Calculated properties

Q: What does DFT-r2SCAN give for a (0001) slab of Ta$_2$FeN$_3$ (P6$_3$/mmc, no. 194) (remark: perhaps lowered by a distortion)?
A: The surface energy γ is 2.27 J/m^2.

Task: estimate the r²SCAN+rVV10 result for the (010) surface of Th4Ge3Bi (Pmmm).
Answer: surface energy γ 1.25 J/m^2